DFT results

Ba2CaSbBr2Cl in P4/mmm
functional: HISS
θD from elastic constants: 200.8 K

Pt5Pb in Cmmm, #65
functional: HSE
θD from elastic constants: 202.1 K

Ba3Sc2O6 in I4/mmm, #139
functional: GGA-PBEsol
θD from elastic constants: 386.1 K

In2Ga3BP6 in Pmm2, #25
functional: GFN1-xTB (tight binding)
θD from elastic constants: 351.9 K

MgCdSi2P4 in I-4
functional: GGA-PBEsol
θD from elastic constants: 409.5 K

Rb3Ag2AuCl6 in C2/m, #12
functional: HSE
θD from elastic constants: 69.45 K

Mo2Ru3Al2Rh in Amm2, #38
functional: GGA-PBEsol
θD from elastic constants: 446.5 K

CaMgLi in I4mm, #107
functional: GGA-PBEsol
θD from elastic constants: 330.0 K

HfTi2Ag2NiAl3 in Amm2, #38
functional: GGA-PBEsol
θD from elastic constants: 349.8 K

Cu2NiSiO4 in P2/m, #10
functional: GGA-PBEsol
θD from elastic constants: 554.8 K

NaBeP in P-6m2, #187
functional: GGA-PBEsol
θD from elastic constants: 529.8 K

HfWTi2Si4 in Pm, #6
functional: GGA-PBEsol
θD from elastic constants: 476.0 K